Computed values

formula, symmetry, system, functional, remark, result
Ta2W3MoN6, Amm2, +4.5% uniaxial strain along [010], PBE, -, lattice constant a 5.721 Å; lattice constant b 3.031 Å; lattice constant c 14.95 Å; density 14.01 g/cm³; mean distance to the nearest neighbour 2.195 Å; shortest distance from N to its first shell of neighbours 2.173 Å
Pb3ZrTi2O9, Cm, -, PBE+rVV10L, doubtful: it includes the strain energy of another functional's geometry, energy of formation -2.4 eV per atom